First-principles data

AlN, tungsten substitutional on aluminum (W_Al) by r²SCAN with HSE06 band edges -> spectral width of the emission at T = 300 K (e⁻ capture, initial q = +2) 0.66 eV
rutile SnO2, ruthenium substitutional on tin (Ru_Sn) by r²SCAN with HSE06 band edges -> ZPL energy for hole capture by the 0 charge state 1.69 eV, Franck–Condon relaxation energy on hole trapping by the 0 charge state 0.59 eV, average phonon energy for hole capture in charge state 0 72 meV, lower-bound Huang-Rhys factor for capture of a hole by the defect with charge 0 8.1, classical barrier for nonradiative hole capture in charge state 0 0.52 eV, luminescence peak if a centre of charge 0 captures a hole radiatively 1.10 eV
PtSnTe in P2_13, (210) facet, top layer Sn, then Pt, from the bulk band edges by DFT-r2SCAN -> electron affinity 4.50 eV
C in Fd-3m, migration of the manganese interstitial, diamond-cubic, +1 charge state by DFT-HSE06 -> 3D migration energy barrier Em 1.95 eV
Ag2Ga2Te3Se in C2, self-trapped hole by r²SCAN+rVV10 (remark: no self-trapped carrier was found) -> self-trapping energy EST 0.00 eV
Sc5MgCo4 in P4/mmm, (101) facet, top layer Co, then Sc and Co by DFT-r2SCAN -> Co surface-atom displacement along the outward normal, referenced to the slab center -0.16 Å
SrAu2SiTe4 in I222, (010) facet, top layer AuTe2, then SrSi, from the bulk band edges by r²SCAN+rVV10 -> IP 4.75 eV
Heusler Fe2TiSn in Fm-3m, interchange of one Fe atom and one Ti atom, charge: 0 by DFT-r2SCAN -> energy cost of swapping two nearby atoms 0.89 eV